{"formula": "diamond cubic Si", "case": "Fe_i center", "xc": "r2SCAN", "distance from the Fe atom to its nearest neighbour, Si (charge +1) [Å]": 2.39}